Simulation summary

Compound  Case  Functional  Remark  Lower limit of log10 of the uptake rate on oxidized Cu over that on SiOCH at 150 °C  Lower limit of log10 of the uptake rate on oxidized Cu over that on SiOCH at 250 °C  Lower limit of log10 of the uptake rate on oxidized Cu over that on SiOCH at 350 °C  Upper end of the estimated range of log10 of the oxidized Cu to SiOCH uptake rate ratio at 150 °C  Upper end of the estimated range of log10 of the oxidized Cu to SiOCH uptake rate ratio at 250 °C  Upper end of the estimated range of log10 of the oxidized Cu to SiOCH uptake rate ratio at 350 °C
Cu2O(100) with 5.6 bridging OH per nm² (a model of copper's native oxide) versus methylated amorphous SiO2 (a model of SiOCH), with 2.8 Si-CH3 and 1.4 OH per nm²  initial uptake of tricarbonyl(trimethylenemethane)ruthenium after the inhibitor bis(dimethylamino)dimethylsilane (100 Pa; a layer with a one-molecule gap in each cell wherever it stays, which leaves SiOCH with none), precursor at 10 Pa  transition-state theory on HSE06-D3(BJ)//r2SCAN+rVV10 (no better than guessing on published processes)  r2SCAN+rVV10 missed its lab check on sticking probabilities; first steps on ideal surfaces, not a film's selectivity; one patch of a glass that a learned potential made; the limits are for a further step that takes 1 s or no time; the slab may have a lower form; this approach missed its lab check on selectivity; uptake on SiOCH may be too low; uptake on oxidised Cu is rough  -4.3  -5.6  -5.4  1.6  2.8  4.5